bridgmanite (MgSiO3) (Pnma), Hf substituting for Mg, 1 in 8 by GGA-PBEsol → substitution energy E_sub 4.92 eV
orthorhombic HfInAgS4 (Imma, #74), Cd-for-In substitution, 1 in 4 by DFT-LDA (remark: doubtful: it includes the strain energy of another functional's geometry) → substitution energy E_sub 1.01 eV
Pt2Ga2Al (P-3m1), Si substituting for Ga, 1 in 18 by GGA-PBEsol → substitution energy E_sub 0.28 eV
hexagonal MoZrN2 (P-6m2, #187), P-for-N substitution (next to 3 Mo and 2 Zr), 1 in 16 by PET-MAD-S 1.6 (machine-learned potential) → substitution energy E_sub 1.10 eV
trigonal Pd3HfTe7Se (P3m1, #156), Ni-for-Pd substitution (site 3 of 3), 1 in 9 by GGA-PBEsol (remark: doubtful: it includes the strain energy of another functional's geometry) → substitution energy E_sub 0.29 eV
delafossite copper indium oxide (R-3m, #166), P-for-O substitution, 1 in 14 by MACE-MPA-0 (machine-learned potential) → substitution energy E_sub 4.00 eV
wurtz-stannite CdAg2GeS4, Bi-for-Ge substitution, 1 in 4 by PET-OMat-S (machine-learned potential) → substitution energy E_sub 1.28 eV
trigonal Sn4Ge2STe5 (P3m1, #156), Cl-for-Te substitution (site 5 of 5), 1 in 20 by r2SCAN meta-GGA → substitution energy E_sub -0.01 eV
Sc5Ge3 (P63/mcm), Hf substituting for Sc (8-fold site), 1 in 20 by optB88-vdW (remark: doubtful: it includes the strain energy of another functional's geometry) → substitution energy E_sub 0.52 eV
orthorhombic MgCa2BaSe4 (Cmcm, #63), As-for-Se substitution (next to 4 Ca), 1 in 16 by DFT-LDA (remark: doubtful: it includes the strain energy of another functional's geometry) → substitution energy E_sub 2.98 eV
cubic Cu3Pt (Pm-3m, #221), Ga-for-Pt substitution, 1 in 8 by PET-OMat-S (machine-learned potential) → substitution energy E_sub 0.02 eV
rhombohedral SnPbLa2O6 (R3, #146), Cl-for-O substitution (3-fold site), 1 in 24 by GGA-PBEsol (remark: doubtful) → substitution energy E_sub 2.78 eV